Simulation summary

## tetragonal CuLi (space group P4/mmm)
AM05 results
remark: doubtful: it includes the strain energy of another functional's geometry
enthalpy of mixing ΔH_mix with respect to pure Fm-3m lithium and Fm-3m copper: 64.41 meV per atom